formula & symmetry & case & theory & remark & energy relative to the P-6m2 ordering with 18% unlike pairs [meV/atom] \\
\hline
Cr2MoVN4 & P3m1 & P3m1 order with 4% unlike pairs & HSE & doubtful: it includes the strain energy of another functional's geometry & 33.48 \\